We ran r2SCAN0 on trigonal Zn₃Hg₃Se₅Te (No. 156) and found that its calculated band gap is 0.6 eV.
We ran MACE-MPA-0 (machine-learned potential) on monoclinic Pb₇SnS₆Se₂ (No. 10) and found that its shear modulus (Hill average) is 23.39 GPa, its Young's modulus (Hill average) is 60.44 GPa, its Poisson's ratio (Hill average) is 0.292, its longitudinal speed of sound in a polycrystal is 3.329 km/s, its transverse speed of sound in a polycrystal is 1.805 km/s and its elastic Debye temperature is 198.1 K.
We ran r²SCAN on monoclinic Pb₂LaNbO₆ (No. 12) and found that its formation energy is -2.5 eV/atom.
When monoclinic MoW₃Te₈ (No. 9) is calculated with MACE-MPA-0 (machine-learned potential) (remark: doubtful: it includes the strain energy of another functional's geometry), the energy relative to the Pm order is -0.057 meV/atom.
We ran WC on orthorhombic Y₄GeBiSe₂ (No. 74) (at 1 GPa) and found that its density of states within about 0.4 eV of the Fermi level is 0.284 states/eV per atom.
We ran PBEsol on Ca5Li2 (C2/c) and found that its mean distance from the Li site to its 8 nearest neighbours is 3.514 Å.
When trigonal SiBi₄Te₇ (No. 164) is calculated with r2SCANh, the calculated band gap is 1.1 eV.
We ran r²SCAN on tetragonal MnFe₂Pt₂Ni₅ (No. 123) and found that its magnetic moment is 1.4 μB/atom.
We ran PBEsol on TaCoAl (P-62m) and found that its density is 10.63 g/cm³, its mean distance to the nearest neighbour is 2.478 Å, its lattice constant a is 6.671 Å, its lattice constant c is 3.244 Å and its mean distance from the Ta site to its 13 nearest neighbours is 2.813 Å.
When tetragonal Pb₄MgSeTe₄ (No. 139) is calculated with SevenNet-l3i5 (machine-learned potential), the shear modulus (Hill average) is 18.73 GPa, the Young's modulus (Hill average) is 47.55 GPa, the elastic constant C11 is 62.55 GPa, the elastic constant C12 is 37.51 GPa, the elastic constant C13 is 5.40 GPa and the elastic constant C33 is 87.97 GPa.
We ran HSE06 on hexagonal Ba₃As₂Sb (No. 189) and found that its calculated band gap is 0.7 eV.
When monoclinic W₂Mo₂Se₃Te₅ (No. 8) (at 4 GPa) is calculated with evGW0@r2SCAN, the calculated band gap is 0.9 eV.
We ran HSE06 on AlB2-type niobium diboride (No. 191) (+2.4% biaxial strain in the (10-10) plane) and found that its density of states within about 0.2 eV of the Fermi level is 0.288 states/eV per atom, its mean Fermi velocity is 9.948 10⁵ m/s, its energy relative to the unstrained cell is 22.03 meV/atom and its mean in-plane stress, positive in tension is 15.45 GPa.
We ran HSE06 on tetragonal Hg₂SnS₂Te (No. 139) and found that its density of states within about 0.2 eV of the Fermi level is 0.183 states/eV per atom.
When cubic ZrWMn₄ (No. 216) is calculated with SevenNet-l3i5 (machine-learned potential), the longitudinal speed of sound in a polycrystal is 5.135 km/s, the transverse speed of sound in a polycrystal is 1.527 km/s and the elastic Debye temperature is 217.6 K.
We ran BEEF-vdW on Heusler ScPt₂Al and found that its formation energy is -1.1 eV/atom.